compound & space group & system & functional & remark & result \\
\hline
Sc4HfRu & P4/mmm & - & TM & - & volume 21.5 Å³/atom \\
Mg$_{2}$YCo$_{2}$ & #139 & - & r2SCAN & - & density of states within about 0.2 eV of the Fermi level 0.830 states/eV per atom; spin polarisation near the Fermi level -35.95 %; largest spin moment on one atom 1.643 μB \\
Pb$_{3}$SnS$_{4}$ & #123 & - & HISS & doubtful: differences from other cells or methods may come from unequal k-meshes, smearings or other settings & calculated band gap 0.43 eV \\
chalcopyrite CdSiSb$_{2}$ & - & - & PBEsol & - & bulk modulus 51 GPa \\
BaPb$_{2}$I$_{6}$ & #166 & - & r2SCAN & doubtful: it includes the strain energy of another functional's geometry & energy of formation -1.33 eV/atom \\
Na$_{2}$BeGeSe$_{2}$S$_{2}$ & #5 & - & PET-MAD-S 1.6 (machine-learned potential) & - & volume 22.4 Å³/atom \\
Cd3Hg2Se2Te3 & R3m & - & r2SCAN & - & lowest optical phonon at the zone centre (negative if imaginary) 15.85 cm⁻¹; mean lattice thermal conductivity at 300 K 0.990 W/(m K); lattice thermal conductivity across the c axis at 300 K 1.158 W/(m K); mean lattice thermal conductivity at 300 K with a single isotope of each element 0.994 W/(m K) \\
15R-ZnS & #160 & (0001) in-plane biaxial strain of -0.8% & AM05+U & - & energy relative to the unstrained cell 1.261 meV/atom; mean in-plane stress, positive in tension -1.289 GPa \\
CuTi3B4 & Pmmm & - & PBEsol & - & volume 9.7 Å³/atom \\
MgNbPt$_{2}$ & #123 & - & PBEsol & - & energy of formation -0.75 eV/atom \\
Si$_{2}$STe$_{2}$Se & #8 & - & r2SCAN+D3(BJ) & - & volume 31.2 Å³/atom \\
CsInO$_{2}$ & #160 & - & HSE06 & - & calculated band gap 3.61 eV \\